Simulation summary

With r²SCAN, harmonic, we obtain for Sc3AlB (Pm-3m) a minimum optical phonon frequency at q = 0 (r2SCAN, imaginary given as negative) of 143 1/cm, a maximum Γ-point phonon frequency ω_max (r²SCAN, no non-analytic term correction) of 463 1/cm, a lowest cell-doubling phonon frequency (r2SCAN, negative if imaginary) of 63 1/cm, a r2SCAN imaginary soft-mode frequency (most negative value, 0 if none) of 0 1/cm, a maximum phonon wavenumber at the r2SCAN level of 528 1/cm and an avg. phonon freq. (DFT, r2SCAN) of 235 1/cm.